Simulation summary

Task: estimate the r²SCAN result for CaTlSeBr (space group R3m) (remark: doubtful: it includes the strain energy of another functional's geometry).
Answer: enthalpy of formation -1.67 eV per atom

Task: estimate the SevenNet-l3i5 (machine-learned potential) result for Rb₂PbF₂Cl₂ (space group I4/mmm).
Answer: enthalpy of formation -2.17 eV per atom

Task: estimate the r2SCAN+SOC result for HgZnSe₂ (space group I-42d).
Answer: enthalpy of formation -0.56 eV per atom

Task: estimate the r²SCAN result for Na₃AuI₂ (space group I4/mmm).
Answer: enthalpy of formation -1.09 eV per atom

Task: estimate the GGA-PBEsol result for CsRb3O4 (space group C2).
Answer: enthalpy of formation -1.06 eV per atom

Q: What does MS0 give for Sr₂LaAgF₈ (space group I4/mmm)?
A: The enthalpy of formation is -3.57 eV per atom.

Q: What does r2SCAN+D3(BJ) give for HfTiPd6Zn4 (space group I4/mmm)?
A: The enthalpy of formation is -0.61 eV per atom.

Task: estimate the DFT-LDA result for Sr₂Y₂LiAgSe₆ (space group Amm2) (remark: doubtful: it includes the strain energy of another functional's geometry).
Answer: enthalpy of formation -1.69 eV per atom

Q: What does MACE-MPA-0 (machine-learned potential) give for Hf₃Si₅ (space group P-62m)?
A: The enthalpy of formation is -0.48 eV per atom.

Task: estimate the GGA-PBEsol result for Na₂AgTlBr₂Cl₄ (space group P1).
Answer: enthalpy of formation -1.09 eV per atom

Q: What does TPSS give for L12 Ni₃Co (space group Pm-3m)?
A: The enthalpy of formation is 0.02 eV per atom.

Task: estimate the r²SCAN result for Au₅BiF₈ (space group C2/m).
Answer: enthalpy of formation -1.05 eV per atom